Computed values

Formula, Space group, Case, Method, Result
trigonal Fe7Co2, "P-3m1, trigonal", -, r²SCAN, elastic modulus C13 110.7 GPa; elastic modulus C33 381.0 GPa; elastic modulus C44 92.46 GPa; maximum local spin moment 2.880 μ_B; Poisson's ratio ν_H in the Hill approximation 0.283; aggregate compressional wave velocity V_P 6.340 km s⁻¹
tetragonal Zr3Pt5, "P4/mmm, tetragonal", "Y-for-Zr substitution (Y_Zr) (14-fold site), site fraction 1/12", PET-OMat-S (machine-learned potential), ΔE_sub 0.0 eV